Within one-shot HSE06 on r²SCAN+rVV10 orbitals and geometries, a free-standing (111) film of 5 cation layers cut from polar orthorhombic (Pca21) Hf0.5Zr0.5O2 (polar axis c, Hf and Zr in alternate planes, with 1 × (F⁻ added on the positive face and O replaced by F on the negative face) per 45 Å² cell) (remark: not checked against measurements; the k-mesh can miss a band edge) is found to have an ionisation energy (polarization's positive face) of 8.18 eV, an ionisation energy (polarization's negative face) of 7.69 eV, an electron affinity (polarization's positive face) of 2.64 eV, an electron affinity (polarization's negative face) of 2.15 eV and a calculated band gap (counting any surface states) of 5.54 eV.